Ca2Ge3O8 (space group C2/m); hybrid DFT (HSE06); calculated direct gap E<sub>g</sub>^dir: 5.41 eV; calculated density: 4.68 g/cm³; decomposition energy (negative if stable): 16 meV atom⁻¹
RhPt2 (space group P-3m1), (01-11) surface; r2SCAN+rVV10; surface energy σ: 2.19 J m⁻²
Ir2SiS3 (space group Pc); r2SCAN+rVV10; E<sub>form</sub>: -0.63 eV per atom
zinc-blende InSb; r2SCAN+rVV10; magnetization M: 0.00 Bohr magnetons per atom